According to PBEsol+DMFT, isoferroplatinum (FePt$_{3}$) ((001) plane strained biaxially by -1.6%) (remark: not the ground state) has a max. long-lived d moment (PM state) of 2.832 μ_B and a largest equal-time local magnetic moment of any d shell of 2.986 μ_B.
According to PBEsol+DMFT, MnCoSn (Cmcm) has a max. long-lived d moment (PM state) of 3.415 μ_B and a largest equal-time local magnetic moment of any d shell of 3.585 μ_B.